Computed values

Q: What does TASK give for Mg2NBr in R-3m, No. 166 (remark: doubtful)?
A: The m_h* (harmonic average over directions) is 0.709 mₑ.

Q: What does LDA give for InAlPAs in P-4m2, No. 115?
A: The calculated minimum direct band gap is 0.982 eV.

Task: estimate the rVV10 result for strontium lead oxide (Sr3PbO4) in I4mm, No. 107.
Answer: enthalpy of formation -2.34 eV/atom

Task: estimate the HSE06 result for lanthanum hafnium niobium oxide (LaHf2NbO8) in I-4, No. 82.
Answer: mass density 8.036 g/cm³, mean distance to the closest neighbouring atom 1.998 Å, length of lattice vector a 5.263 Å, c lattice constant 10.70 Å and average nearest-neighbor distance at the 4-coordinate La site 2.410 Å